Simulation summary

With r²SCAN, we obtain for C1 Si4(11-20) surface in R3m (t_film = 5.2 Å) a near-Fermi-level density of states (DOS, window half-width ≈ 0.2 eV) of 0.165 states/eV per atom. With SCAN, we obtain for a (0001)-cut slab of Ag (silver) (about 7 Å thick, with gold in place of the outermost silver) a near-Fermi-level density of states (DOS, window half-width ≈ 0.2 eV) of 0.284 states/eV per atom. Calculations on a (110)-cut slab of Si4 Ta1 Ti1 (around 8 Å in thickness, indices relative to the ordered structure's axes, outermost Si exchanged for Ge) with GGA-PBEsol yield a near-Fermi-level density of states (DOS, window half-width ≈ 0.2 eV) of 0.537 states/eV per atom. Calculations on Ru2 Si3 W1 Zr3(010) surface in Amm2 (t_film = 5.9 Å) with GGA-PBEsol yield a near-Fermi-level density of states (DOS, window half-width ≈ 0.2 eV) of 0.944 states/eV per atom. Calculations on Fe1 Ni1(11-20) surface in P-6m2 (t_film = 8.8 Å) with GGA-PBE yield a near-Fermi-level density of states (DOS, window half-width ≈ 0.2 eV) of 1.007 states/eV per atom, a spin polarisation in the vicinity of the Fermi level of -62.19 % and a maximum spin magnetic moment on a single atom of 2.983 Bohr magnetons. Calculations on fcc iron(110) surface (t_film = 4.9 Å) with GGA-PBE yield a near-Fermi-level density of states (DOS, window half-width ≈ 0.2 eV) of 0.939 states/eV per atom, a spin polarisation in the vicinity of the Fermi level of -54.64 % and a maximum spin magnetic moment on a single atom of 2.864 Bohr magnetons. Calculations on L12 Ni₃Pd(111) surface (t_film = 8.4 Å) with WC yield a near-Fermi-level density of states (DOS, window half-width ≈ 0.2 eV) of 1.856 states/eV per atom, a spin polarisation in the vicinity of the Fermi level of -83.23 % and a maximum spin magnetic moment on a single atom of 0.753 Bohr magnetons. Calculations on Ni3 Sn4(001) surface in C2/m (t_film = 5.0 Å) with GGA-PBEsol yield a near-Fermi-level density of states (DOS, window half-width ≈ 0.2 eV) of 0.714 states/eV per atom. With GGA-PBEsol, we obtain for vacancy-ordered double perovskite cesium hexachlorotungstate(IV) (remark: doubtful: the average over energy may be far from the value at the Fermi level itself, and can even change the other way) a near-Fermi-level density of states (DOS, window half-width ≈ 0.2 eV) of 1.451 states/eV per atom. With GGA-PBE, we obtain for Ga4 Ni3(001) surface in C2/m (t_film = 4.6 Å) a near-Fermi-level density of states (DOS, window half-width ≈ 0.2 eV) of 0.693 states/eV per atom. Calculations on the (010) surface of CoFe in Cmmm (8.1 Å film) with RPBE yield a near-Fermi-level density of states (DOS, window half-width ≈ 0.2 eV) of 0.844 states/eV per atom, a spin polarisation in the vicinity of the Fermi level of -66.38 % and a maximum spin magnetic moment on a single atom of 2.927 Bohr magnetons. With rev-vdW-DF2, we obtain for a 2D slab of Bi2 Fe1 Se4 in R-3m (2-layer slab) a near-Fermi-level density of states (DOS, window half-width ≈ 0.2 eV) of 0.535 states/eV per atom, a spin polarisation in the vicinity of the Fermi level of -94.43 % and a maximum spin magnetic moment on a single atom of 3.275 Bohr magnetons. With LDA (VWN), we obtain for a 2D slab of Mo1 S4 Ta1 in Pmmn (layer count 1) a near-Fermi-level density of states (DOS, window half-width ≈ 0.2 eV) of 0.455 states/eV per atom. Calculations on the (100) surface of TiTaGe2Si2 in C2 (6.4 Å film) with GGA-PBE yield a near-Fermi-level density of states (DOS, window half-width ≈ 0.2 eV) of 0.532 states/eV per atom. With GGA-PBEsol, we obtain for Li3Ag in P63/mmc a near-Fermi-level density of states (DOS, window half-width ≈ 0.2 eV) of 0.363 states/eV per atom. With optB86b-vdW, we obtain for Hf1 O4 W1(100) surface in Pmmm (t_film = 7.6 Å) a near-Fermi-level density of states (DOS, window half-width ≈ 0.2 eV) of 0.275 states/eV per atom. Calculations on ordered W₀.₅Mo₀.₅N(100) surface in Pnnm (t_film = 4.9 Å) with GGA-PBE yield a near-Fermi-level density of states (DOS, window half-width ≈ 0.2 eV) of 0.413 states/eV per atom. With rev-vdW-DF2, we obtain for Ga1 Sb1 Ti1(100) surface in Fdd2 (t_film = 6.7 Å) a near-Fermi-level density of states (DOS, window half-width ≈ 0.2 eV) of 0.891 states/eV per atom. With GGA-PBEsol, we obtain for ordered PdGe₀.₅Si₀.₅(100) surface in Pmn2₁ (t_film = 8.7 Å) a near-Fermi-level density of states (DOS, window half-width ≈ 0.2 eV) of 0.412 states/eV per atom. With RPBE, we obtain for the (100) surface of α-ZrSi in Pnma (13.9 Å film) a near-Fermi-level density of states (DOS, window half-width ≈ 0.2 eV) of 0.522 states/eV per atom. With GGA-PBEsol, we obtain for the (010) face of ZrP₂ (zirconium diphosphide) in Pnma (t_film = 3.5 Å) (remark: doubtful) a near-Fermi-level density of states (DOS, window half-width ≈ 0.2 eV) of 0.301 states/eV per atom. With r2SCAN+SOC, we obtain for Mo5 W2(001) surface in C2/m (t_film = 15.7 Å) a near-Fermi-level density of states (DOS, window half-width ≈ 0.2 eV) of 0.659 states/eV per atom. With optB88-vdW, we obtain for Ge1 Si1 Ta1(0001) surface in P3₂12 (t_film = 11.1 Å) a near-Fermi-level density of states (DOS, window half-width ≈ 0.2 eV) of 0.685 states/eV per atom. With GGA-PBEsol, we obtain for Al1 Cu1 Ni1(11-20) surface in P3m1 (t_film = 6.6 Å) a near-Fermi-level density of states (DOS, window half-width ≈ 0.2 eV) of 0.790 states/eV per atom. Calculations on Nb1 Pt2(010) surface in Immm (t_film = 9.9 Å) with GGA-PBEsol yield a near-Fermi-level density of states (DOS, window half-width ≈ 0.2 eV) of 0.872 states/eV per atom. With MS2, we obtain for tetragonal CuZr₂(110) surface (t_film = 6.8 Å) a near-Fermi-level density of states (DOS, window half-width ≈ 0.2 eV) of 1.289 states/eV per atom. Calculations on a 2D slab of In1 Sb1 Te3 in R3m (2-layer slab) with PBE+D3(BJ) (remark: doubtful) yield a near-Fermi-level density of states (DOS, window half-width ≈ 0.2 eV) of 0.114 states/eV per atom. Calculations on a (11-20) film of Ta2AsP (about 10 Å thick) with vdW-DF-cx yield a near-Fermi-level density of states (DOS, window half-width ≈ 0.2 eV) of 0.537 states/eV per atom. Calculations on L12 AuCu₃(111) surface (t_film = 8.6 Å) with r²SCAN (remark: doubtful) yield a near-Fermi-level density of states (DOS, window half-width ≈ 0.2 eV) of 0.179 states/eV per atom. With WC, we obtain for Al1 C2 Zr1(110) surface in P4/mmm (t_film = 11.4 Å) a near-Fermi-level density of states (DOS, window half-width ≈ 0.2 eV) of 0.618 states/eV per atom. Calculations on a (110)-cut slab of TaC (tantalum carbide) (about 9 Å thick, with hafnium in place of the outermost tantalum) with GGA-PBEsol yield a near-Fermi-level density of states (DOS, window half-width ≈ 0.2 eV) of 0.376 states/eV per atom. Calculations on Ta2 Ti1(0001) surface in P-3m1 (t_film = 8.5 Å) with vdW-DF2 yield a near-Fermi-level density of states (DOS, window half-width ≈ 0.2 eV) of 1.598 states/eV per atom.